Computed values

SiH3(NCC(F)(F)F), 200 °C | B3LYP-D3(BJ) | saddle energy on oxide 0.69 eV | reaction energy on oxide -0.66 eV
compound SiHCl3 at 300 degrees C | PBE-D3 | saddle energy on oxide 0.51 eV | reaction energy on oxide -0.35 eV | log10 of the selectivity for oxide -3.77 | log10 of the exposure that coats the hole, in Pa·s 2.68
SiMe3(N1CCC1), 200 °C | PBE-D3 | saddle energy on oxide 0.22 eV | reaction energy on oxide -0.65 eV
azetidino(isopropylamino)methylsilane at a temperature of 150 °C | PBE-D3 | saddle energy on oxide -0.13 eV | reaction energy on oxide -0.61 eV | log10 of the selectivity for oxide 7.80 | log10 of the slower surface's coated share -7.17